Task: estimate the PET-MAD-S 1.6 (machine-learned potential) result for Ge2SnS3 [P-3m1].
Answer: lowest zone-center optical phonon frequency (negative if imaginary) -120.7 cm^-1

Q: What does LDA give for NbS2 [R-3m] (+2.4% biaxial strain in the (0001) plane)?
A: The average DOS within approximately ±0.2 eV of the Fermi level is 0.707 states/eV per atom, the avg. Fermi velocity vF is 3.946 10⁵ m/s, the strain energy Es is 12.27 meV per atom and the average of the two in-plane principal stresses (tension taken as positive) is 4.310 GPa.